formula  space group  system  method  remark  surface energy [J/m2]
AgCu  P4/nmm  (100) surface, 7.1 Å film  HSE06  doubtful: it includes the strain energy of another functional's geometry  1.11